Computed values

- substitutional tin (Sn_Ga) with additional hydrogen near the a-HfO2/a-InGaZnO4 heterointerface, a-InGaZnO4 side of interface 1, d = 1.2 Å: r2SCAN meta-GGA (remark: one site in one model; shallow levels aren't counted; includes a wider rearrangement of the stack) charge state stable throughout the band gap of amorphous InGaZnO4 2 e
- rutile magnesium fluoride [P4_2/mnm], substitutional Rh on the Mg site (Rh(Mg)): DD-RSH-CAM (remark: less sure for a partly filled d or f shell; the host's gap may be too wide) (0/+1) CTL above the VBM 7.47 eV, (0/+1) CTL below the CBM 6.75 eV, (-1/0) CTL above the VBM 9.59 eV, (-1/0) CTL below the CBM 4.63 eV
- uncovered (111) face of rhodium, reacted SiHCl3 (split into Cl2Si (on Rh), H (on Rh) and Cl (on Rh)), adsorbed at a surface density of 1.01 × 10¹⁴ per cm²: r²SCAN on r²SCAN+rVV10 geometries (remark: other products may be lower) Φ_(surface+adsorbate) 5.24 eV
- transition state of the gas-phase abstraction Ti(N(CH3)2)2Cl2 + NH2 → Ti(CH3NCH2)(N(CH3)2)Cl2 + NH3, doublet PES: ωB97X-D3(BJ) d(C–H) of the breaking bond 1.23 angstrom, Mayer bond order for the C-H bond being cleaved 0.67, N-H distance (forming bond) 1.43 angstrom, Mayer bond order (MBO) of the N–H bond being formed 0.33
- alpha-alumina, substitutional Hg on the Al site (Hg(Al)), M_tot = 1 μ_B at q = 0, M_tot = 0 μ_B at q = -1: HISS (remark: such values missed their lab check) luminescence band width at 0 K for capture of an electron by the defect with charge 0 0.61 eV, emission bandwidth at 0 K for hole capture by a center of charge -1 0.56 eV
- Si(100)-(2×1), with one OH and one H on each dimer, and every OH on the same side of the row, reaction O-H* + O-InMe2* → (O)2InMe* + CH4 (later ligand exchange; following O-H* + InMe3 → O-InMe2* + CH4; the grafted In is bonded to one O and one OH of the surface), 1.18 nm² cell: transition-state theory on HSE06-D3(BJ)//r²SCAN+rVV10 with a CCSD(T) cluster correction (remark: r2SCAN+rVV10 missed its lab check on barriers) lg(k/s⁻¹) for passage through the transition state at 100 °C -3.5, lg(k/s⁻¹) for passage through the transition state at 200 °C -0.1, lg(k/s⁻¹) for passage through the transition state at 300 °C 2.1, lg(k/s⁻¹) for passage through the transition state at 400 °C 3.7
- one adsorbed Pt atom on an Au(111) substrate: RPBE (remark: the same calculation in r2SCAN+rVV10 missed its lab check on barriers) minimum activation energy for surface diffusion by hopping 0.140 eV
- reaction of H3O⁺(aq) with the InP model cluster In(OH)2(H2O)-PH2 that hydrolyzes the In–P bond, reactants plus 6 explicit H2O, etchant conc. 1 M, hydrolysis route: ωB97M-V/SMD//B3LYP-D4 (remark: this method missed its lab check; no saddle was found, so a constrained structure stands in for it; includes the metal's uptake of water; the metal may hold too few waters) electronic energy of TS2 (In-P bond cleavage) relative to the separated reactants -77.0 kJ mol⁻¹
- amorphous ternary oxide containing indium and zinc in a mole ratio of 1 to 2, O atom (bonded to 2 In and 2 Zn at 1.90 to 2.43 Å), quenched, defect-free, sample ID 3: LAK on r²SCAN geometries (remark: such values missed their lab check; a learned potential made the glass) ¹⁷O NMR quadrupolar coupling parameter C_Q -1.38 MHz
- SiH(OSiH3)2–OSiH3 + HF2⁻ reaction in water (Si–O cleavage, cluster model of HSQ), 3 additional explicit H₂O, etchant at 1 mol L⁻¹, associative reaction path: ωB97M-V/SMD//B3LYP-D4 (remark: this method missed its lab check; no saddle was found, so a constrained structure stands in for it) relative electronic energy of TS1 (Si–F bond forming, separated reactants = 0) -30.8 kJ mol⁻¹
- monoclinic ZrO2 [P21/c], Cl on O's site next to Y on Zr's site, charge +1, spin 1/2, on the O site with 3 Zr at a mean 2.09 Å, about C1 symmetry, nucleus: O with 3 Zr at 2.04 to 2.18 Å, 2.65 Å from the atom with the most spin: PBEsol on HSE06 geometries (remark: this charge is never the stable one) isotropic hyperfine interaction with the oxygen-17 nucleus -5.81 MHz, ¹⁷O anisotropic hfi parameter (A∥ − a)/2 -12.4 MHz, ¹⁷O quadrupolar coupling constant CQ -1.22 MHz, Voronoi atomic spin population ρ 0.079 electrons
- bare InP (110) substrate, surface In atom (bonded to 3 P, and to 2 F of the adsorbate; 2.4 Å below the adsorbate-free surface's top heavy atom) beside reacted ClF3 (split into Cl (on In and P), 2 × F (on In) and F (on P)), adsorbed at a surface density of 0.68 × 10¹⁴ per cm²: HSE06 ΔSCF on r²SCAN+rVV10 geometries (remark: its lab check passed, but had no case like this; its calibration, in a metal, may not carry over; other products may be lower) In 3d5/2 core ionization energy (relative to the vacuum level of the surface with no adsorbate, calibrated using one experimental peak) 449.39 eV